Computed values

gaseous CoF(iPr-amd)⁺ (cation of: (N,N'-diisopropylacetamidinato)fluorocobalt) was studied in ωB97M-V//ωB97X-D3(BJ) (remark: a ground state's spin is unsure), where its lowest-energy spin multiplicity equals 5.
gaseous Rh((CH3)3CNH)Cl2 was studied in ωB97M-V//ωB97X-D3(BJ) (remark: a ground state's spin is unsure), where its 2S+1 (ground state) equals 3.
Within ωB97M-V//ωB97X-D3(BJ), gaseous Co(CF3)(CO)3⁺ (cation of: tricarbonyl(trifluoromethyl)cobalt) is found to have a lowest-energy spin multiplicity of 2.
Within ωB97M-V//ωB97X-D3(BJ), gaseous SiCpH2⁻ (anion of: (cyclopentadienyl)dihydridosilicon) is found to have a lowest-energy spin multiplicity of 1.
Within ωB97M-V//ωB97X-D3(BJ), gaseous Ru(NH2)2Cl4 (remark: spin-contaminated; a species has a lower, rearranged form) is found to have a 2S+1 (ground state) of 3.
gaseous W(CH3CH(CH3)O)Br4 was studied in ωB97M-V//ωB97X-D3(BJ), where its 2S+1 (ground state) equals 2.
gaseous MnCp(CO)(PH3) (name: carbonyl(cyclopentadienyl)(phosphine)manganese) was studied in ωB97M-V//ωB97X-D3(BJ) (remark: a ground state's spin is unsure), where its lowest-energy spin multiplicity equals 3.
Within ωB97M-V//ωB97X-D3(BJ), gaseous Pt(OH)(acac)⁺ (cation of: (acetylacetonato)(hydroxo)platinum) is found to have a lowest-energy spin multiplicity of 2.
gaseous Ni((CH3)3CNH)(acac) (acac: acetylacetonate) was studied in ωB97M-V//ωB97X-D3(BJ), where its 2S+1 (ground state) equals 3.
Within ωB97M-V//ωB97X-D3(BJ), gaseous NiH2 (remark: a ground state's spin is unsure) is found to have a 2S+1 (ground state) of 3.